compound	space group	case	method	remark	result
monoclinic HfO2	-	defect pair of a Ti atom occupying a Hf lattice site and a missing O atom (Ti_Hf–v_O), charge -1, spin 1/2, on the O site with 3 Hf at a mean 2.08 Å, about C1 symmetry, nucleus: Hf with 6 O at 2.03 to 2.28 Å, 3.79 Å from the atom with the most spin	DFT-HSE06	hardly checked against measurements for such a metal; the isotropic part lacks core polarization	isotropic component of the ¹⁷⁷Hf hyperfine tensor -77.0 MHz; b(¹⁷⁷Hf) in A∥ = a + 2b -3.34 MHz
otherwise H-covered Si(001)-2×1	-	reaction SiH2Br2(g) → SiH2Br* + Br* (dissociative adsorption) at the two atoms of one dimer (bare Si and bare Si), 2.36 nm² cell	rev-vdW-DF2//r²SCAN+rVV10	r2SCAN+rVV10 missed its lab check on barriers	E(TS) − E(adsorbed reactants) 0.03 eV; transition-state energy relative to the separated reactants -0.51 eV; reverse barrier 1.95 eV; overall E_a (max. rise from any state to a later state) 0.03 eV
amorphous SiO2 with 1.4 free OH per nm²	-	ligand transfer O* + NbF5 → O-NbF4* + F*, which hands F to a top Si atom (originally bonded to 4 O), 1.45 nm² cell	transition-state theory on rev-vdW-DF2//r²SCAN+rVV10	not checked against measurements; a lower path may exist; one patch of a glass that a learned potential made; the site is in a strained three-membered ring; the surface is metastable, as it has a lower form	lg(r/s⁻¹) per free surface site at 150 °C, starting from the gas at a pressure of 1 Torr -5.6; lg(r/s⁻¹) per free surface site at 250 °C, starting from the gas at a pressure of 1 Torr -4.8; lg(r/s⁻¹) per free surface site at 350 °C, starting from the gas at a pressure of 1 Torr -4.2; log10 of the kinetic constant in s⁻¹ for the adsorbed molecule passing over the barrier at 150 °C -1.8; log10 of the kinetic constant in s⁻¹ for the adsorbed molecule passing over the barrier at 250 °C 0.7; log10 of the kinetic constant in s⁻¹ for the adsorbed molecule passing over the barrier at 350 °C 2.4
amorphous Al2O3 with 7.2 OH per nm²	-	bis(tert-butylimido)bis(dimethylamido)molybdenum adsorbed on a full inhibitor layer of bis(dimethylamino)dimethylsilane (bound by SiMe2(NMe2)2 + H* → SiC4H12N* + C2H7N; 1.8 per nm²), 1.11 nm² cell	optB88-vdW//r²SCAN+rVV10	not checked against measurements; crowded by its periodic images; one patch of a glass that a learned potential made; the slab has a lower form	ΔE_ads for the molecularly adsorbed state (negative = stable) -0.97 eV
isolated system of one neutral rhodium atom and one neutral tantalum atom	-	lowest electronic state found, spin-unrestricted	scalar-relativistic r²SCAN	-	twice the total spin projection (2S_z) at 1.8 Å 2; twice the total spin projection (2S_z) at 2 Å 2
O-site N in amorphous In-Ga mixed oxide ([In]:[Ga] = 1:1)	-	at an O site originally bonded to Ga at 1.98 Å, Ga at 2.04 Å, In at 2.16 Å, In at 2.54 Å	DFT-r2SCAN	a learned potential made the glass; not checked against measurements, and a related check on crystals missed; one site in one model	(+/-) defect level above the top of the valence band 0.90 eV
the reaction CH3C(CH)C(CH2)CH3* + O* → CH3C(C)C(CH2)CH3* + OH* on Ru(10-15)	-	-	r²SCAN+rVV10//rev-vdW-DF2	the same calculation in rev-vdW-DF2 missed its lab check	transition-state energy relative to the separately adsorbed reactants 1.19 eV
gas-phase reaction Mo(O)HF2 → MoOF + HF	-	-	ωB97M-V	-	size of the imaginary frequency along the reaction coordinate at the transition state 698 cm^-1; Mo···H separation in the TS structure for the bond undergoing scission 1.894 angstrom; Mo···F separation in the TS structure for the bond undergoing scission 2.121 angstrom; internuclear distance of the partially formed F-H bond in the activated complex 1.078 angstrom
the Σ17 (223)[1-10] symmetric tilt grain boundary in CsCl-type RuAl	-	-	DFT-r2SCAN	not checked against measurements	E_GB 1.55 J m⁻²; V_xs/A 0.33 angstrom
amorphous InGaZnO4 of low density (4.75 g/cm³)	-	Zn atom (bonded to 4 O; 3.96 Å from the defect) at an O vacancy holding one H (charge +1; as H on metal; the missing O was bonded to 2 In and 1 Zn; nearest metals In at 1.7 Å, In at 2.4 Å, Ga at 3.1 Å, Zn at 3.3 Å and In at 3.6 Å)	LAK on r²SCAN geometries	such values missed their lab check; a learned potential made the glass	nuclear quadrupole coupling constant C_Q of ⁶⁷Zn 33.8 MHz
a single Mo adatom on Mo(100)	-	-	transition-state theory on PBEsol	the same calculation in r2SCAN+rVV10 missed its lab check on barriers; probably depends on the cell's size; the prefactor is assumed, and may be tenfold off	exchange rate per path with a surface atom at 25 °C 3.1e-14 s⁻¹; exchange rate per path with a surface atom at 100 °C 5.3e-09 s⁻¹; exchange rate per path with a surface atom at 250 °C 0.0048 s⁻¹; exchange rate per path with a surface atom at 400 °C 9.7 s⁻¹
reaction TiCpCl3* + H* → TiCl3* + CpH* on Si-terminated TiSi(210) (axes b < c < a)	-	-	harmonic transition-state theory on r²SCAN+rVV10//rev-vdW-DF2	the same calculation in rev-vdW-DF2 missed its lab check on barriers; the saddle is only one stage's, and another may be higher; a lower path, on which other bonds change too, may exist; a much lower path may exist; DFT didn't follow the whole path	200 °C forward rate constant per site at unit coverages, log10(k/s⁻¹) -1.9; 300 °C forward rate constant per site at unit coverages, log10(k/s⁻¹) 0.8; 400 °C forward rate constant per site at unit coverages, log10(k/s⁻¹) 2.6; 300 °C reverse rate constant per site at unit coverages, log10(k/s⁻¹) 4.9
bixbyite Y2O3	-	defect pair of a Si atom occupying an Y lattice site and a missing Y atom (Si_Y–v_Y), charge -2, C1 symmetry, local vibrational mode: the 3rd highest of 4, mainly a stretch of O-Si	DFT-r2SCAN	its lab check passed, but had no case like this	harmonic vibrational frequency shift on substituting ³⁰Si for the defect's ²⁸Si -8.3 cm^-1; ¹⁶O → ¹⁸O isotope shift of the harmonic frequency for an O atom 1.69 Å from the defect Si atom -30.2 cm^-1
gaseous Sb(NMe2)3	-	-	PBE0-D3(BJ)	-	dipole moment 0.26 D; HOMO level -5.73 eV; calculated HOMO-LUMO separation 5.36 eV; ZPVE 644.0 kJ mol⁻¹; S°_298 510 J/(mol K); harmonic IR peak position of the most intense band 2955 cm^-1
β-Si3N4(0001) with 6.0 OH and 6.0 NH per nm²	-	reaction EtOH → OEt* + H* (by O-H scission, opening one of the surface's Si-N bonds; EtOH = ethanol), 1.50 nm² cell	HSE06-D3(BJ)//r²SCAN+rVV10	not checked against measurements; the slab has a lower form	reaction energy from the separated reactants to the adsorbed products 0.40 eV
dissociative electron attachment to gas-phase TiHF3 yielding F⁻ and TiHF2	-	-	ωB97M-V//ωB97X-D3(BJ)	not checked against measurements	thermodynamic threshold (T = 0 K) 2.48 eV
In-Ga-O in the amorphous phase (In:Ga at. ratio 1:5)	-	interstitial H (charge 0; as H on metal; nearest metals Ga at 2.2 Å, In at 2.8 Å, Ga at 2.8 Å, Ga at 3.0 Å and Ga at 3.1 Å)	LAK on r²SCAN geometries	not checked against measurements; a learned potential made the glass; the structure isn't a minimum in HSE06; this form is never the stable one in HSE06	standard deviation σ of the entire In, Ga and H hyperfine pattern in ESR 24.8 mT; overall ESR hyperfine broadening from In, Ga and H nuclei (standard deviation σ, single dominant nucleus excluded) 9.1 mT; PR_spin (fraction of cell, ≈180 atoms) 0.017
B3 AlP	-	Ge atom occupying a P lattice site (Ge_P), charge -1, no free-carrier scattering, 1e20 defects/cm³	HSE06 (partly with r²SCAN force constants) + T-matrix and Boltzmann transport	the same calculation in r2SCAN missed its lab check on dopants that give free carriers; the defect's scattering is probably a little low	phonon heat conductivity at a temperature of 200 K 83.8 W/(m K); phonon heat conductivity at a temperature of 400 K 44.8 W/(m K); phonon heat conductivity at a temperature of 600 K 31.1 W/(m K)
reaction HfCl(OH)3(g) + e⁻ → Hf(OH)3⁺(g) + Cl⁻(g) + e⁻	-	-	r²SCAN-D4//ωB97X-D3(BJ)	not checked against measurements	thermodynamic threshold (T = 0 K) 8.25 eV
aqueous cleavage of the Si-O bond of Si(OH)-O at a corner of the cage Si4O6, whose other corners bear H (a cluster model of SiO2) by HF with H3O⁺	-	3 further explicit waters, etchant at 1 mol/L, its parts already together, associative path	ωB97M-V/SMD//B3LYP-D4	this method missed its lab check	ΔE_el(separated reactants → reactant complex) -37.2 kJ mol⁻¹; TS1 electronic energy relative to infinitely separated reactants (Si-F bond forming, H transferring) -18.9 kJ mol⁻¹; electronic energy of the intermediate adduct with respect to the isolated reactants -45.1 kJ mol⁻¹; electronic energy of the second transition state (Si–O bond breaking with hydrogen transfer) with respect to the isolated reactants -25.3 kJ mol⁻¹; E_elec(PC) rel. to isolated reactants -126.5 kJ mol⁻¹
CuAu-I ordered InGaAs2	P-4m2	defect pair of a missing In atom and H at an interstitial site (v_In–H_i), In and Ga in alternate (001) planes (the real alloy is mostly random), charge -2	DFT-r2SCAN	-	atoms-in-molecules (AIM) charge of one arsenic atom 2.1 Å from the defect's center -0.28 e; atoms-in-molecules (AIM) charge of one arsenic atom 2.4 Å from the defect's center -0.56 e; As Bader charge averaged over 2 atoms located 2.6 Å from the center of the defect -0.54 e; Ga Bader charge averaged over 2 atoms located 3.7 Å from the center of the defect 0.67 e; atoms-in-molecules (AIM) charge of one indium atom 3.7 Å from the defect's center 0.70 e; Ga Bader charge averaged over 2 atoms located 4.0 Å from the center of the defect 0.64 e
F interstitial in 1:3:2 (In:Ga:Zn) amorphous In-Ga-Zn oxide	-	at a site where it rests at charge -1 as a fluoride ion, with F bonded to Ga at 1.87 Å, Zn at 2.27 Å, Fermi level at the conduction band minimum, against ½F2	HSE06 (relaxed in HSE06)	a learned potential made the glass; not checked against measurements; one site in one model	ΔE_f (charge -1) -3.28 eV
free-standing monolayer h-BN with a 21.8° tilt boundary of pentagons and heptagons, with B-B bonds	-	in a periodic sheet of 96 atoms	r²SCAN+rVV10	the cell has a second, opposite boundary	highest filled level relative to the vacuum (upper face) -5.38 eV; lowest empty level relative to the vacuum (upper face) -2.05 eV
Re	P6_3/mmc	vacancy-mediated Ag diffusion, on Re's site, paired with a vacancy of Re	PBEsol on r²SCAN geometries	not checked against measurements	in-plane migration barrier, (001) plane 1.86 eV; upper bound on the migration barrier for three-dimensional diffusion 2.09 eV; peak energy of the highest impurity–vacancy exchange step, measured from the most strongly bound impurity–vacancy pair 1.57 eV; E_b(solute–vacancy), with E_b > 0 for attraction 0.25 eV
the gas-phase ligand exchange Cu(dmap)2 + AlH3 → CuH(dmap) + AlH2(dmap)	-	dmap: 1-dimethylamino-2-propoxide	ωB97M-V//ωB97X-D3(BJ)	not checked against measurements	Δ_rH(298 K) -92.5 kJ mol⁻¹; Gibbs free energy of the products relative to the reactants at 100 °C and 1 bar -108.2 kJ mol⁻¹; Gibbs free energy of the products relative to the reactants at 200 °C and 1 bar -113.0 kJ mol⁻¹; Gibbs free energy of the products relative to the reactants at 300 °C and 1 bar -117.9 kJ mol⁻¹; Gibbs free energy of the products relative to the reactants at 400 °C and 1 bar -122.8 kJ mol⁻¹
dissociation of CH3Br into CH2Br and H in the gas phase	-	-	B2GP-PLYP-D3(BJ)//ωB97X-D3(BJ)	not checked against measurements	bond strength (BDE, 0 K) 4.18 eV
gaseous CI2	-	name: diiodomethylene	ωB97M-V without VV10//ωB97X-D3(BJ)	-	dipole moment 1.32 D
gaseous La(CF3)2	-	name: bis(trifluoromethyl)lanthanum	ωB97M-V without VV10//ωB97X-D3(BJ)	-	dipole moment 3.75 D
monoclinic ZrO2	P2_1/c	defect pair of a N atom occupying an O lattice site and H at an interstitial site (N_O–H_i), charge -1, spin 1/2, on the O site with 3 Zr at a mean 2.09 Å, about C1 symmetry, nucleus: Zr with 7 O at 2.03 to 2.30 Å, 3.97 Å from the atom with the most spin	PBEsol on HSE06 geometries	not checked against measurements; this charge is never the stable one	⁹¹Zr nuclear quadrupole coupling constant (NQCC) -28.6 MHz
Ni2Al3	P-3m1	O diffusing interstitially, at the highest saddle for diffusion in three dimensions, O next to 3 Al and 2 Ni	DFT-r2SCAN	-	minimum O-Al distance 1.71 angstrom; minimum O-Ni distance 1.87 angstrom; distance from O to the nearest ideal Al lattice site 1.37 angstrom; O jump distance 2.33 angstrom
W (110), bare	-	reaction MoF6 → MoF5* + F* at a full inhibitor layer of aniline (bound by aniline → C6H6N* + ½ H2; 2.0 per nm²), 1.48 nm² cell	rev-vdW-DF2//r²SCAN+rVV10	not checked against measurements; an unconfirmed saddle	transition-state energy relative to the separated reactants -3.34 eV; E_TS − E_IS, with the adsorbed state as initial state (IS) 0.31 eV; change in transition-state energy due to the inhibitor (inhibited − uninhibited, most favorable site on each) -0.73 eV
the gas-phase reaction ZrCp2H2 → ZrCp2H + H	-	-	a collision-limit estimate on r²SCAN-D4//PBE0-D3(BJ)	not checked against measurements	log10 of the upper-bound first-order rate constant (s⁻¹) in the high-pressure limit at 200 °C -13.7; log10 of the upper-bound first-order rate constant (s⁻¹) in the high-pressure limit at 300 °C -8.3; log10 of the upper-bound first-order rate constant (s⁻¹) in the high-pressure limit at 400 °C -4.5